Calculated properties

formula & system & theory & remark & s-orbital spin population in the atom's PAW sphere [electrons] & p-electron spin moment of the atom within its PAW sphere [electrons] & n$_{d}$↑ − n$_{d}$↓ in the atom's PAW sphere [electrons] \\
\hline
amorphous InGaZnO$_{4}$ with a low mass density of 4.75 g cm⁻³ & In atom (neighbours O at 2.10, 2.11, 2.28, 2.29 and 2.32 Å; H at 1.90 Å; nearest metal In at 3.00 Å; 1.9 Å from the defect) at an O vacancy holding one H (charge 0; as H on metal; the missing O was bonded to 2 In and 1 Zn; nearest metals In at 1.6 Å, Zn at 2.4 Å, In at 2.4 Å, Ga at 3.0 Å and In at 3.7 Å) & HSE06 on r²SCAN geometries & a learned potential made the glass; it may ionize in a larger cell; this form is never the stable one in HSE06 & 0.027 & 0.020 & 0.007 \\